optB88-vdW//rev-vdW-DF2 predicts that the reaction Al(hfac)(CH3)* → Al(hfac)* + CH3* on Ru(0001) (hfac: hexafluoroacetylacetonate) (remark: this method puts whole depositions too far uphill) has a reaction energy for separately adsorbed reactants and products of 0.29 eV.

r2SCAN+rVV10 gives the reaction NH2* + OctPO3H2 → C8H18O3P* + NH3 (OctPO3H2 = octylphosphonic acid) on a-Si3N4 with 4.3 NH2/nm² and 4.3 NH/nm² (simulation cell cross-section 2.33 nm²) (remark: not checked against measurements; its edge-sharing tetrahedra may be unusually reactive; one patch of a glass that a learned potential made; other bonds change too; the slab has a lower form) a reaction energy from the separated reactants to the adsorbed products of -2.19 eV, an overall reaction energy, separated reactants to separated products of -1.31 eV and an energy cost of desorbing the volatile by-product of 0.89 eV.

RPBE//rev-vdW-DF2 gives the reaction Ir(acac)(CO)2* → Ir(CO)2* + acac* on Al/Ir-terminated IrAl(110) (acac: acetylacetonate) (remark: this method puts whole depositions too far uphill) a reaction energy for separately adsorbed reactants and products of -0.12 eV.

rev-vdW-DF2 gives the reaction MoH* + H* → Mo* + H2* on Mo(110) (remark: this method puts whole depositions too far uphill) a reaction energy for separately adsorbed reactants and products of 0.84 eV.

optB88-vdW//rev-vdW-DF2 predicts that the reaction SiOC(CH3)(CHC(CH3)(O))* → acac* + Si* on Si-terminated PtSi(011) (axes b < a < c) (acac: acetylacetonate) (remark: not checked against measurements) has a reaction energy for separately adsorbed reactants and products of 0.42 eV.

r2SCAN on r2SCAN+rVV10 geometries gives the reaction Si-O + H2 → Si-H + H-O of one molecule with one Si-O bond in phosphorus-doped oxide (PSG) with 1 P per 8 Si (Si32P4O74 cell) (scission of a representative 1.62 Å bond, with 4 O around the attacked silicon and 2 Si subtending 148° at the leaving oxygen) (remark: the same calculation in r2SCAN+rVV10 missed its lab check on reaction energies; the glass is a bond-switching model) an overall reaction energy from the free gas molecule and guest-free glass to the product (negative if downhill) of 1.55 eV.

optB88-vdW//rev-vdW-DF2 predicts that cyclo[CH2CH2CH2CH2CH2]* → cyclo[CH2CH2CH2CH2CH]* + H* on the Si-terminated (111) surface of CoSi2 (remark: not checked against measurements) has a reaction energy for separately adsorbed reactants and products of -0.07 eV.

r2SCAN+rVV10 predicts that the reaction Si-H* + MoO2Cl2 → Si-MoO2Cl* + HCl at a full inhibitor layer of butylphosphonic acid (bound by BuPO3H2 + H* → PC4H10O3* + H2; 5.1 per nm²), less one molecule per cell, on Si(100)-(2×1), with one H on each dimer atom (1.18 nm² cell) (remark: not checked against measurements; the separated products may be too high) has an overall reaction energy, separated reactants to separated products of 1.09 eV.

r2SCAN+rVV10 gives the etch step (*O)3Si(CH3) + HF(g) → (*O)3SiF + CH4(g) (HF replacing CH3) on a-SiO2 surface at a coverage of 4.1 Si-CH3 nm⁻² (initial coordination shell of the reacting Si: 3 O at 1.61, 1.64 and 1.66 Å plus 1 C at 1.84 Å, scissile bond 1.84 Å, supercell area 1.45 nm²) (remark: not checked against measurements; may include the release of crowding strain; one patch of a glass that a learned potential made; one site of one small amorphous model) an overall reaction energy (isolated reactants to isolated products) of -1.71 eV, an energy of reaction from infinitely separated reactants to surface-bound products prior to desorption of -1.82 eV and an energy required to desorb the volatile reaction product of 0.12 eV.

r2SCAN+rVV10//rev-vdW-DF2 predicts that the reaction Ta((CH3)3CN)(N(CH3)2)2(NH3)* → Ta((CH3)3CN)(HN(CH3)2)(N(CH3)2)(NH2)* on N-terminated ε-TaN(10-11) (remark: this method puts whole depositions too far uphill) has a reaction energy for separately adsorbed reactants and products of -0.31 eV.

r2SCAN+rVV10//rev-vdW-DF2 gives Mo(HCl)NCl3* → MoNCl3* + HCl* on the Mo/N-terminated β-Mo2N(001) surface (remark: this method puts whole depositions too far uphill) a reaction energy for separately adsorbed reactants and products of -0.44 eV.

RPBE//rev-vdW-DF2 gives the reaction Ti(N(CH3)2)3(Cp)* → Ti(cyclo[CCHCHCHCH])(N(CH3)2)3* + H* on Al-terminated Al3Ti(110) (remark: this method puts whole depositions too far uphill) a reaction energy for separately adsorbed reactants and products of 0.52 eV.

rev-vdW-DF2 predicts that the reaction W(CH3)6* → W(CH3)5* + CH3* on W(110) (remark: this method puts whole depositions too far uphill) has a reaction energy for separately adsorbed reactants and products of -4.26 eV.

optB88-vdW//rev-vdW-DF2 predicts that CH3CH2CH3* dissociation to CH3CHCH3* and H* on Mo/Si-terminated t-MoSi2(110) (remark: not checked against measurements) has a reaction energy for separately adsorbed reactants and products of 0.43 eV.

rev-vdW-DF2 gives the reaction CCCC* → 2 C2* on Co/Si-terminated CoSi(100) (remark: not checked against measurements) a reaction energy for separately adsorbed reactants and products of -0.18 eV.

optB88-vdW//r2SCAN+rVV10 predicts that the reaction Ru(tmm)(CO)3 → Ru(tmm)(CO)2* + CO* (Ru(tmm)(CO)3 = tricarbonyl(trimethylenemethane)ruthenium) at a full inhibitor layer of 2,2,6,6-tetramethyl-3,5-heptanedione (enol) (bound by Hthd → C11H19O2* + ½ H2; 1.3 per nm²) on bare (111) face of copper (simulation cell cross-section 1.48 nm²) (remark: not checked against measurements; the inhibitors move aside, over an unknown barrier) has a reaction energy from the separated reactants to the adsorbed products of -0.47 eV.

r2SCAN+rVV10//rev-vdW-DF2 gives the reaction SiF2I* → SiF2* + I* on Si-terminated Mo3Si(110) (remark: not checked against measurements) a reaction energy for separately adsorbed reactants and products of 0.18 eV.

optB88-vdW//rev-vdW-DF2 predicts that the Ti(NH)Cl3* fragmentation step giving TiCl3* + NH* on a TiN(100) slab with an N/Ti mixed termination (remark: this method puts whole depositions too far uphill) has a reaction energy for separately adsorbed reactants and products of 1.94 eV.

rev-vdW-DF2//r2SCAN+rVV10 gives the reaction SiH3Me → SiH2Me* + H* (SiH3Me = methylsilane) on H-capped germanium (100)-(2×1) surface, one H on each atom of the dimers (simulation cell cross-section 1.28 nm²) (remark: not checked against measurements) a reaction energy from the separated reactants to the adsorbed products of -0.13 eV.

rev-vdW-DF2//r2SCAN+rVV10 predicts that the etch step *AlBr + *Br → AlBr2(g) (the Al is an adatom, and takes Br from the terrace) on RuAl(110) with 1.0 Br per nm² on its terrace (1.00 nm² cell) (remark: not checked against measurements; its electronic state is in doubt; r2SCAN+rVV10's magnetism here may be an artefact; the open-shell product is less sure) has a ΔE_rxn including desorption of the products of 3.97 eV and an energy of the desorbed gaseous product relative to its adsorbed state of 3.53 eV.

r2SCAN+rVV10//rev-vdW-DF2 gives the reaction Rh(MeCp)* → Rh* + (MeCp)* on Rh(111) (remark: this method puts whole depositions too far uphill; the slab's lower magnetic state isn't used) a reaction energy for separately adsorbed reactants and products of 0.11 eV.

r2SCAN+rVV10 predicts that the reaction [C6H13S]* + Hf(NMe2)4 → NMe2* + [C6H13S]Hf(NMe2)3 (Hf(NMe2)4 = tetrakis(dimethylamido)hafnium) at a full inhibitor layer of hexanethiol (bound by HexSH + OH* → C6H13S* + H2O; 4.2 per nm²), less one molecule per cell, on amorphous HfO2 with 6.7 OH/nm² (simulation cell cross-section 1.19 nm²) (remark: not checked against measurements; in the adsorbed product the ligand only bridges to the surface; one patch of a glass that a learned potential made) has a reaction energy from the separated reactants to the adsorbed products of 0.00 eV.

rev-vdW-DF2 predicts that the reaction CH3* → CH2* + H* on Si-terminated C54-TiSi2(111) (remark: not checked against measurements) has a reaction energy for separately adsorbed reactants and products of 0.33 eV.

rev-vdW-DF2 predicts that the reaction Co(acac)3* → Co(CH3C(O)CHC(CH2)O)(acac)2* + H* on Al/Co-terminated CoAl(110) (acac: acetylacetonate) (remark: this method puts whole depositions too far uphill; close to its periodic image, so may depend on the cell's size) has a reaction energy for separately adsorbed reactants and products of -1.27 eV.

RPBE//rev-vdW-DF2 gives the reaction Al(N(CH3)2)I* → AlI* + N(CH3)2* on Al/Sc-terminated Al3Sc(111) (remark: this method puts whole depositions too far uphill) a reaction energy for separately adsorbed reactants and products of 0.27 eV.

optB88-vdW//rev-vdW-DF2 predicts that the splitting of surface-bound SiF into adsorbed fluorine and silicon atoms on Ir(211) (remark: not checked against measurements) has a reaction energy for separately adsorbed reactants and products of 1.22 eV.

rev-vdW-DF2 on r2SCAN+rVV10 geometries predicts that the reaction Si-C + NH3 → Si-NH2 + H-C of one molecule with one Si-C bond in hydrogenated amorphous silicon carbonitride (SiCN:H) with 21% H (modelled as Si46N32C26H28) (at one 1.96 Å bond picked for a low transition state, with the attacked Si bonded to 1 H and 3 C, and the leaving C to 4 Si at angles of 87°, 99° and 117° to the bond) (remark: the same calculation in r2SCAN+rVV10 missed its lab check on reaction energies; the glass is a bond-switching model; this glass's gap and easiest reactions may be those of defects) has an overall reaction energy from the free gas molecule and guest-free glass to the product (negative if downhill) of -0.56 eV.

ωB97M-V//r2SCAN+rVV10 gives the reaction HfCl3* → HfCl2* + Cl* (further dissociation; following HfCl4 → HfCl3* + Cl*; the grafted Hf is bonded to three O of the surface) on clean wurtzite ZnO(10-10) surface (periodic surface cell, 1.34 nm²) (remark: not checked against measurements) a reaction energy (negative = exothermic) of -0.44 eV and a reaction energy to the product at the most stable site found of -1.99 eV.

rev-vdW-DF2 gives the reaction SiCH3* + H* → CH4* + Si* on Ru/Si-terminated CsCl-type RuSi(110) (remark: not checked against measurements) a reaction energy for separately adsorbed reactants and products of 0.46 eV.

RPBE//rev-vdW-DF2 gives *SiH2CH2CHCH2 → *SiHCH2CHCH2 + *H on NiSi2(111) (Si-terminated) (remark: not checked against measurements) a reaction energy for separately adsorbed reactants and products of -0.18 eV.

r2SCAN on r2SCAN+rVV10 geometries gives the reaction Ge-O + HF → Ge-F + H-O of one molecule with one Ge-O bond in amorphous GeO2 (at one 1.76 Å bond picked as typical, with the attacked Ge bonded to O at 1.75, O at 1.76, O at 1.77 and O at 1.77 Å, and the leaving O to 2 Ge at an angle of 126° to the bond) (remark: the same calculation in r2SCAN+rVV10 missed its lab check on reaction energies; a learned potential made the glass; the attacked bond doesn't fully break) an overall reaction energy from the free gas molecule and guest-free glass to the product (negative if downhill) of -0.08 eV.

rev-vdW-DF2 gives N–O bond cleavage in adsorbed NO, leaving N* and O*, on NbSi2(10-12) with Si termination (remark: not checked against measurements; the surface itself rearranges) a reaction energy for separately adsorbed reactants and products of -3.20 eV.